Within DFT (r2SCAN), neutral tantalum on the niobium site (site 2 of 2) in Ta$_{4}$Nb$_{2}$TiC$_{7}$ in Cm (supercell size: 42 atoms) is found to have a mean outward shift of the defect site's first shell of neighbours of -0.019 Å and a largest shift of a host atom of 0.025 Å.